According to HSE06, a pair made of a substitutional tin impurity at the hafnium site and a substitutional scandium impurity at the hafnium site in monoclinic hafnium oxide (space group P2_1/c, no. 14) (charge 0, spin 1/2, about C1 symmetry, nucleus: Hf with 7 O at 2.03 to 2.21 Å, 2.14 Å from the atom with the most spin) (remark: the isotropic part lacks core polarization) has a ¹⁷⁷Hf HFC principal value A_ii (lowest in magnitude) of -17.5 MHz, a principal component of A(¹⁷⁷Hf) with the second-largest magnitude of -18.5 MHz and a largest-magnitude principal value of the ¹⁷⁷Hf hyperfine tensor of -20.4 MHz.